## SnPtSe4 in C2/m, #12, 2D form, 2 layers
HSEsol results
E_vac − E_CBM: 4.8 eV

## (100) Te5Se surface in P2, #3, 11.6 Å film
rSCAN results
E_vac − E_CBM: 4.8 eV

## (11-20) GaVC2 surface in P63mc, #186, 6.6 Å film
LDA results
E_vac − E_CBM: 4.4 eV

## Rb2PdC2 in P-3m1, (11-20) surface, 5.3 Å film
r2SCAN results
E_vac − E_CBM: 0.4 eV